DFT results

r2SCAN on r2SCAN+rVV10 geometries predicts that an S atom (in a molecule with no bond to the surface; bonded to 2 C) of intact adsorbed thiophene on amorphous Al2O3 with 7.2 OH groups/nm² (adsorbate coverage of 0.90 per nm²) (remark: one small patch, and a learned potential made the glass; the surface is metastable, as it has a lower form; a bond of the surface opens) has a ground-state QTAIM charge of S of 0.29 e, a Bader charge on core-ionised S, counting the hole's positive charge of 0.06 e and a gain in QTAIM electron population of the adsorbate due to the core hole (exaggerates the charge transfer) of 0.07.
r2SCAN on r2SCAN+rVV10 geometries gives an S atom (in SH; bonded to H, and to Ga of the surface) of reacted H2S (split into SH (on Ga) and H (on N)) on clean GaN(10-10) (adsorbate coverage of 1.01 per nm²) (remark: other products may be lower) a ground-state QTAIM charge of S of -0.41 e, a Bader charge on core-ionised S, counting the hole's positive charge of -0.23 e and a gain in QTAIM electron population of the adsorbate due to the core hole (exaggerates the charge transfer) of 0.34.
r2SCAN meta-GGA gives the point defect V_S in tungstenite (WS2) [P63/mmc, #194] (2H polytype, at the measured lattice, charge 0, atom: S with 3 W at 2.37 Å, 3.2 Å from the defect) (remark: the vacancy's electrons may be shared out unevenly) a S Bader charge q (ground state) of -0.69 e and a S Bader charge variation ΔQ with respect to the perfect lattice of -0.01 e.
r2SCAN on r2SCAN+rVV10 geometries predicts that an S atom (bonded to 4 Mo of the surface) of reacted SF6 (split into S (on Mo) and 6 × F (on Mo)) on clean Mo(110) (adsorbate coverage of 0.89 per nm²) (remark: other products may be lower) has a ground-state QTAIM charge of S of -0.85 e, a Bader charge on core-ionised S, counting the hole's positive charge of -0.64 e and a gain in QTAIM electron population of the adsorbate due to the core hole (exaggerates the charge transfer) of 0.81.
r2SCAN on r2SCAN+rVV10 geometries gives an S atom (in F3S; bonded to 3 F, and to Si of the surface) of reacted SF6 (split into F3S (on Si) and 3 × F (on Si)) on clean Si(100)-p(2×2) with buckled dimers (adsorbate coverage of 0.85 per nm²) (remark: other products may be lower; less sure, as electrons probably drifted into a level that the hole pulls down) a Bader charge on core-ionised S, counting the hole's positive charge of 1.02 e and a gain in QTAIM electron population of the adsorbate due to the core hole (exaggerates the charge transfer) of 0.54.
r2SCAN meta-GGA predicts that S substituting for Nb at the unstable stacking fault for 1/2[1-11] slip on (110) in Nb [Im-3m, #229] has a Bader charge on S at the site closest to the fault plane of -1.38 e, a d_min(S–X) at the site nearest the fault plane, X = any neighboring atom of 2.572 angstrom, a Q_Bader(S), far from the fault of -1.29 e, a shortest bond length of S in the bulk-like region away from the fault of 2.542 angstrom and a V_rel (far from the fault) of -4.7 Å^3.
r2SCAN on r2SCAN+rVV10 geometries predicts that an S atom (bonded to 3 Cu of the surface) of adsorbed atomic S on clean Cu(111) (adsorbate coverage of 1.14 per nm²) has a ground-state QTAIM charge of S of -0.60 e, a Bader charge on core-ionised S, counting the hole's positive charge of -0.52 e and a gain in QTAIM electron population of the adsorbate due to the core hole (exaggerates the charge transfer) of 0.92.
r2SCAN on r2SCAN+rVV10 geometries predicts that an S atom (bonded to 3 Ru of the surface) of adsorbed atomic S on Ru(0001) surface with a monolayer of hydrogen adsorbed at fcc hollow sites (adsorbate coverage of 0.99 per nm²) has a ground-state QTAIM charge of S of -0.33 e, a Bader charge on core-ionised S, counting the hole's positive charge of -0.36 e and a gain in QTAIM electron population of the adsorbate due to the core hole (exaggerates the charge transfer) of 1.03.
r2SCAN on r2SCAN+rVV10 geometries predicts that an S atom (bonded to H and C, and to Ge of the surface) of intact adsorbed EtSH on bare Ge(100), with buckled dimers (p(2×2)) (coverage 0.78 per nm²) has a ground-state QTAIM charge of S of -0.04 e.
r2SCAN meta-GGA gives S substituting for N at the I2 intrinsic stacking fault on (0001) in AlN [P63mc, #186] (in the q = +1 charge state) a Bader charge on S at the site closest to the fault plane of -1.74 e, a d_min(S–X) at the site nearest the fault plane, X = any neighboring atom of 2.209 angstrom, a Q_Bader(S), far from the fault of -1.74 e and a shortest bond length of S in the bulk-like region away from the fault of 2.208 angstrom.
r2SCAN (VASP) predicts that S on As's site at the coherent twin boundary on (111) in BAs [F-43m] (a rotation twin, charge +1) has a Bader charge on S at the site closest to the fault plane of -1.1 e, a closest sulfur–boron contact at the position nearest the plane of the fault of 2.031 angstrom, an off-center displacement of S at the site closest to the fault plane of 0.01 angstrom, a Q_Bader(S), far from the fault of -1.2 e, a smallest sulfur–boron separation well away from the fault of 2.031 angstrom and an off-center displacement of S far from the fault of 0.00 angstrom.
r2SCAN meta-GGA predicts that the point defect S_O in monoclinic ZrO2 (charge +2, on the O site with 3 Zr at 2.05 to 2.16 Å, atom: S with 1 O at 1.70 Å and 4 Zr at 2.52 to 3.33 Å, part of the defect) has a S Bader charge q (ground state) of -0.11 e.